r2SCAN gives CuTiSnS4 [Imma] a nearest-neighbour Cu–S distance of 2.30 Å, a nearest-neighbour Ti–S distance of 2.44 Å and a nearest-neighbour Sn–S distance of 2.60 Å.
r2SCAN+U gives Ce3TiO7 [Cmcm] a nearest-neighbour Ti–O distance of 2.00 Å and a nearest-neighbour Ce–O distance of 2.25 Å.
r2SCAN+rVV10 gives Mn5Te8 [C2/m] a nearest-neighbour Mn–Te distance of 2.71 Å.
r2SCAN gives La6Cu5Al [Cmmm] a nearest-neighbour La–Cu distance of 3.02 Å and a nearest-neighbour La–Al distance of 3.24 Å.
r2SCAN predicts that Ca2MgPt2 [Immm] has a nearest-neighbour Mg–Pt distance of 2.66 Å and a nearest-neighbour Ca–Pt distance of 3.06 Å.
r2SCAN predicts that CrRh4Pt [Pmmm] has a Rh–Rh nearest-neighbor distance of 2.61 Å, a nearest-neighbour Cr–Rh distance of 2.63 Å and a Pt–Pt nearest-neighbor distance of 2.70 Å.
r2SCAN gives Ca2SnMoO6 [P21/c] a nearest-neighbour Mo–O distance of 2.01 Å, a nearest-neighbour Sn–O distance of 2.04 Å and a nearest-neighbour Ca–O distance of 2.33 Å.
r2SCAN predicts that CuCNH2S2 [P212121] has a nearest-neighbour N–H distance of 1.01 Å, a nearest-neighbour C–N distance of 1.32 Å, a nearest-neighbour C–S distance of 1.72 Å and a nearest-neighbour Cu–S distance of 2.26 Å.
r2SCAN+rVV10 gives MnNbS4 [C2/m] a nearest-neighbour Mn–S distance of 2.37 Å and a nearest-neighbour Nb–S distance of 2.43 Å.
r2SCAN predicts that Mo3CrB4 [Amm2] has a B–B nearest-neighbor distance of 1.78 Å, a nearest-neighbour Cr–B distance of 2.24 Å and a nearest-neighbour Mo–B distance of 2.29 Å.
r2SCAN+rVV10 gives SrCaAg2I6 [R-3] a nearest-neighbour Ag–I distance of 2.76 Å, a nearest-neighbour Ca–I distance of 3.10 Å and a nearest-neighbour Sr–I distance of 3.24 Å.
r2SCAN+rVV10 predicts that Rb3U3ZrS8 [R-3m] has a nearest-neighbour Zr–S distance of 2.63 Å, a nearest-neighbour U–S distance of 2.79 Å and a nearest-neighbour Rb–S distance of 3.28 Å.